Simulation summary

With r2SCAN meta-GGA, we obtain for Ir4Zn3Ga (space group I4/mmm, No. 139) a ⟨V_Bader⟩(Ir) of 17.6 Å³, a ⟨V_Bader⟩(Zn) of 9.5 Å³ and a ⟨V_Bader⟩(Ga) of 9.7 Å³.

With r2SCAN meta-GGA, we obtain for PuNi3-type YNi3 a reflectance (λ = 450 nm) of 58 %, a reflectance (λ = 550 nm) of 62 %, a reflectance (λ = 633 nm) of 62 % and a reflectance (λ = 650 nm) of 63 %.

Calculations on Sr2ScTaS6 (space group P21/c, No. 14) with r2SCAN meta-GGA yield a shear modulus of 39.9 GPa, a Young's modulus of elasticity of 102 GPa, a ν of 0.28, a calculated density of 4.35 g/cm3, a bulk modulus (K) of 75.2 GPa and a universal anisotropy factor AU of 0.27.

Calculations on Zr8C3O2 (space group C2/m, No. 12) with r2SCAN meta-GGA yield a mean Bader effective charge QB of Zr of 1.20 e, a mean Bader effective charge QB of C of -2.19 e and a mean Bader effective charge QB of O of -1.50 e.